Al4TeSe2S, sheet, +6% biaxial strain in its plane by LDA (remark: without LO-TO splitting) => top zone-centre optical mode 436 cm⁻¹
α-LiAlO2, +1.6% uniaxial strain along [1-100] by vdW-DF-C09 (remark: without LO-TO splitting) => top zone-centre optical mode 715 cm⁻¹
L12 TiPt3 [#221] by CHGNet 0.3.0 (machine-learned potential) (remark: without LO-TO splitting) => top zone-centre optical mode 141 cm⁻¹
AgLaI4 [#26] by PET-MAD-S 1.6 (machine-learned potential) (remark: without LO-TO splitting) => top zone-centre optical mode 137 cm⁻¹
ilmenite ZnSnO3, +2% biaxial strain in the (0001) plane by PBEsol (remark: without LO-TO splitting) => top zone-centre optical mode 583 cm⁻¹
Mn6FeCu [Pm-3] by PBE (remark: doubtful; without LO-TO splitting) => top zone-centre optical mode 299 cm⁻¹
Al2NP [#156] by PBE (remark: without LO-TO splitting) => top zone-centre optical mode 632 cm⁻¹
NaLaHf2O6 [I-42m] by MACE-MPA-0 (machine-learned potential) (remark: without LO-TO splitting) => top zone-centre optical mode 781 cm⁻¹